Formula, System, Functional, Remark, Result
H in place of one Si atom 4.5 Å below the Mo/Si-terminated tetragonal MoSi2(110) surface, "H sits at the side of the vacancy, whose formation is included", BEEF-vdW on rescaled rev-vdW-DF2 geometries, the same calculation in rev-vdW-DF2 missed its lab check on pure metals, "defect formation energy of substitutional H at Si site, referenced to gaseous ½ H₂ and elemental solid Si 2.49 eV"
"C49-TiSi₂(021), Si-terminated, with one Si at 5.1 Å depth replaced by Sc", setting with a < c < b, rev-vdW-DF2, this method missed its lab check on pure metals; the real surface would probably be partly covered by its own adatoms, "substitutional formation energy E_form (Sc supplied by solid scandium, Si removed to solid silicon) 1.32 eV"
single magnesium atom in place of Ni in the top plane of the ferromagnetic Ni (111) surface, -, rev-vdW-DF2, this method missed its lab check on pure metals, "ΔE for host + Mg(s) → host with Mg replacing one Ni + Ni(s, ferromagnetic) -1.04 eV; energy of segregation from the corresponding site 4.0 Å deep to this site (negative if favorable) -0.92 eV"
Nb in place of one Rh atom 2.2 Å below the stepped Rh(211) surface, -, rev-vdW-DF2, this method missed its lab check on pure metals, "substitutional formation energy E_form (Nb supplied by solid niobium, Rh removed to solid rhodium) -2.14 eV; energy of segregation from the corresponding site 4.5 Å deep to this site (negative if favorable) -0.47 eV"
Si-terminated ZrSi₂(021) slab with Hf substituted at one Si site 0.4 Å below the surface, axes c < a < b, BEEF-vdW on rescaled rev-vdW-DF2 geometries, the same calculation in rev-vdW-DF2 missed its lab check on pure metals, "substitutional formation energy E_form (Hf supplied by solid hafnium, Si removed to solid silicon) 1.59 eV; energy of segregation from the corresponding site 5.3 Å deep to this site (negative if favorable) -0.63 eV"
Pt_Ta in a-Ru₃₇Ta₃₇N₂₆, "sample mean, one value per site", PBEsol on r2SCAN geometries, not checked against measurements; a learned potential made the glass; only 2 sites gave a value, site-substitution energy against elemental bulk Pt and Ta 1.95 eV
single Nb-for-Si substitution 3.5 Å beneath the terminating Ni layer of δ-Ni₂Si(100), axes chosen so that b < a < c, rev-vdW-DF2, "this method missed its lab check on pure metals; the clean slab may be magnetic; metastable, as a structure with a displaced host atom lies lower", "substitutional formation energy E_form (Nb supplied by solid niobium, Si removed to solid silicon) 1.76 eV"
Si/Ti-terminated TiSi(210) with one Si atom 0.7 Å below the surface replaced by I, "axes labelled so that b < c < a, relaxed I sits off its lattice site", r2SCAN+rVV10 on rescaled rev-vdW-DF2 geometries, the same calculation in rev-vdW-DF2 missed its lab check on pure metals, "substitutional formation energy E_f (μ_I from gaseous HI minus 1/2 H₂, μ_Si from bulk solid Si) 0.14 eV; energy of segregation from the corresponding site 5.0 Å deep to this site (negative if favorable) -3.94 eV"
Zn_W in a-W₂C, "sample mean, one value per site", RPBE on r2SCAN geometries, not checked against measurements; a learned potential made the glass, site-substitution energy against elemental bulk Zn and W 0.71 eV
Sn in place of one Ru atom 2.1 Å below the Al/Ru-terminated RuAl(110) surface, -, BEEF-vdW on rescaled rev-vdW-DF2 geometries, the same calculation in rev-vdW-DF2 missed its lab check on pure metals, "E_sub (Sn replacing Ru, solid α-Sn and solid Ru references) 1.01 eV; energy of segregation from the corresponding site 4.2 Å deep to this site (negative if favorable) -0.47 eV"
single scandium solute atom on a substitutional site 3.1 Å below the (100) surface of tungsten, -, rev-vdW-DF2, this method missed its lab check on pure metals, "substitutional formation energy E_form (Sc supplied by solid scandium, W removed to solid tungsten) 0.10 eV; energy of segregation from the corresponding site 4.6 Å deep to this site (negative if favorable) -0.51 eV"
substitutional Nb atom in the top layer of Pd(111), -, rev-vdW-DF2, this method missed its lab check on pure metals, "substitutional formation energy E_form (Nb supplied by solid niobium, Pd removed to solid palladium) -2.08 eV; energy of segregation from the corresponding site 4.5 Å deep to this site (negative if favorable) 0.81 eV"